Within HSE06 ΔSCF on r2SCAN+rVV10 geometries, a surface Mg atom (bonded to 5 O, and to O of the adsorbate; 0.1 Å above the adsorbate-free surface's top heavy atom; one of 2 alike) beside intact adsorbed CO2 on clean MgO(100) surface (coverage 0.71 per nm²) is found to have a core-level Mg 2p3/2 binding-energy shift (relative to the substrate's own line) of 0.85 eV.

Within transition-state theory on rev-vdW-DF2//r2SCAN+rVV10, the reaction OH* + benzotriazole → C6H4N3* + H2O on amorphous SiO2 with 4.1 OH per nm² (1.45 nm² cell, gas at 10 Pa) (remark: not checked against measurements; one patch of a glass that a learned potential made; the slab has a lower form) is found to have a Arrhenius activation energy of desorption of the gaseous product (250 °C) of 0.44 eV and a log10 of the rate constant of desorption of the gaseous product in s⁻¹ (250 °C) of 11.0.

the 180° domain wall on (10-10) in wurtzite MgS (the zigzag inversion boundary IDB*, at +3% biaxial strain across the polar axis) was studied in r2SCAN+rVV10 (remark: this method missed its lab check), where its expansion across the wall equals 6 pm.

Within PBEsol on r2SCAN geometries, an extra Ca atom in hydrogenated amorphous carbon (a-C:H) with 36% H (mean over cells' lowest sites) (remark: not checked against measurements; the glass is a bond-switching model; charge or spin leaves the guest in some cells) is found to have a transition level above valence band (+1/0) of 1.25 eV.

A surface Rh atom (bonded to 9 Rh, and to P and Cl of the adsorbate; 0.2 Å above the adsorbate-free surface's top heavy atom) beside reacted PCl3 (split into P (on Rh) and 3 × Cl (on Rh)) on bare Rh(111) slab (coverage 1.01 per nm²) was studied in PBEsol ΔSCF on r2SCAN+rVV10 geometries (remark: its lab check passed, but had no case like this; other products may be lower), where its core-level Rh 3d5/2 binding energy (from the Fermi level, calibrated to one measured line) equals 306.97 eV and its core-level Rh 3d5/2 binding-energy shift (relative to the substrate's own line) equals -0.25 eV.

the dissociative attachment process e + MoH4 → H + MoH3⁻ in the gas phase was studied in CCSD(T)//ωB97X-D3(BJ) (remark: not checked against measurements), where its thermochemical threshold energy at 0 K equals 1.24 eV.

Within B2GP-PLYP-D3(BJ)//ωB97X-D3(BJ), gaseous n-C3F7OCF=CF2 (name: perfluoro(propyl vinyl ether)) is found to have a vertical ionization energy of 10.52 eV, an adiabatic ionization energy of 9.46 eV and an adiabatic electron affinity of 0.41 eV.

Within harmonic transition-state theory on rev-vdW-DF2, the reaction of Ru(CH2CHCHCH2)* with O* forming Ru* and CH2CHCHCH2O* on Ru(10-11) (remark: this method missed its lab check on barriers; only an estimate, as no saddle converged) is found to have a log10 of the forward rate constant in s⁻¹ (200 °C, per site at unit coverages) of -6.7, a log10 of the forward rate constant in s⁻¹ (300 °C, per site at unit coverages) of -3.3, a log10 of the forward rate constant in s⁻¹ (400 °C, per site at unit coverages) of -0.9 and a log10 of the backward rate constant in s⁻¹ (300 °C, per site at unit coverages) of 3.5.

Within PBE0-D3(BJ)/SMD//B3LYP-D4, the aqueous cleavage of the Si-O bond of Si(OH)3-OSiH3 (a cluster model of SiO2) by NH3 (3 further explicit waters, etchant at 1 mol/L, associative path) (remark: this method missed its lab check) is found to have a Gibbs energy of the reactant complex relative to the separated reactants (25 °C) of 16.0 kJ/mol, a Gibbs energy of the first transition state relative to the separated reactants (Si-N forms, 25 °C) of 54.0 kJ/mol, a Gibbs energy of the intermediate relative to the separated reactants (adduct, 25 °C) of 40.9 kJ/mol, a Gibbs energy of the second transition state relative to the separated reactants (Si-O breaks, 25 °C) of 107.9 kJ/mol and a Gibbs energy of the product complex relative to the separated reactants (25 °C) of 68.6 kJ/mol.

the pre-reactive complex for gas-phase ligand exchange between In(CH3)3 and AlH(CH3)2 to form InH(CH3)2 and Al(CH3)3 (singlet) was studied in ωB97M-V//ωB97X-D3(BJ) (remark: not checked against measurements), where its enthalpy at 298 K relative to the separated reactants equals -59.3 kJ/mol.

Within RPA+rSE@PBEsol//r2SCAN+rVV10, CH4 adsorbed on monolayer MoS2 (freestanding) (coverage 0.72 per nm², intact) (remark: not checked against measurements) is found to have an adsorption energy (negative if bound) of -0.11 eV.

Within LAK on r2SCAN geometries, an O atom (bonded to 2 In and 1 Ga at 1.84 to 2.09 Å) in amorphous InGaZnO4 of low density (5.24 g/cm³) (defect-free, quenched sample 6) (remark: such values missed their lab check; a learned potential made the glass) is found to have a quadrupole coupling C_Q of ¹⁷O of 2.50 MHz.